GaTi2Si (I41md) was studied in r²SCAN, where its mean atomic volume equals 15.6 Å³/atom.
Within r²SCAN, MoMnC (P2/m) is found to have a mean atomic volume of 11.6 Å³/atom.
Within r²SCAN+rVV10, Sn3MgAs2Br2 (R-3m) is found to have a mean atomic volume of 29.8 Å³/atom.
IrIn2O5 (P2/m) was studied in r²SCAN, where its mean atomic volume equals 13.2 Å³/atom.
Ba2CoCu2N2 (Cmce) was studied in PBEsol, where its mean atomic volume equals 19.2 Å³/atom.
Within r²SCAN, PdMg3Tl2O8 (R-3m) is found to have a mean atomic volume of 12.1 Å³/atom.
Within r²SCAN+rVV10, Fe2SiO3Se (Cmcm) is found to have a mean atomic volume of 15.5 Å³/atom.
ThGaSi (P6/mmm) was studied in r²SCAN, where its mean atomic volume equals 21.4 Å³/atom.
Within r²SCAN, Lu2BeO4 (Fd-3m) is found to have a mean atomic volume of 11.9 Å³/atom.
Pb7C2 (P21/m) was studied in r²SCAN, where its mean atomic volume equals 26.0 Å³/atom.
ZrV2O5 (Cmcm) was studied in r²SCAN+U+rVV10, where its mean atomic volume equals 12.3 Å³/atom.
Within r²SCAN+rVV10, Cu2PdSb2 (P1) is found to have a mean atomic volume of 18.3 Å³/atom.
Al4GeC2 (Pnma) was studied in r²SCAN, where its mean atomic volume equals 14.9 Å³/atom.
Within r²SCAN, CaSiAs2S6 (P-1) is found to have a mean atomic volume of 26.1 Å³/atom.
Within r²SCAN, CsMn2SbBr2 (P-1) is found to have a mean atomic volume of 35.0 Å³/atom.
HgAs4 (P21/c) was studied in r²SCAN+rVV10, where its mean atomic volume equals 25.2 Å³/atom.